Simulation summary

[r²SCAN] 4H-carborundum [P63mc], Si interstitial, net spin 1 μB at charge -1 and 0 μB at charge -2 (remark: one charge is never the lowest (negative U); this method missed its lab check): transition level ε(-/2-) measured from the VBM = 2.48 eV, transition level ε(-/2-) measured down from the CBM = 0.13 eV